Computed values

Compound  Symmetry  Method  Result
orthorhombic Hf2ZrRh4Si4  Immm  r2SCAN meta-GGA  states at the Fermi level per eV per atom of its element (Hf 5d) 0.46; states at the Fermi level per eV per atom of its element (Zr 4d) 1.03; states at the Fermi level per eV per atom of its element (Rh 4d) 0.46; states at the Fermi level per eV per atom of its element (Si 3p) 0.27
orthorhombic SrPdAu  Imma  r2SCAN meta-GGA  interband ε2 (0.5 eV) 30; interband ε2 (0.75 eV) 48; interband ε2 (1 eV) 46; interband ε2 (1.25 eV) 31; interband ε2 (1.5 eV) 24; interband ε2 (2 eV) 18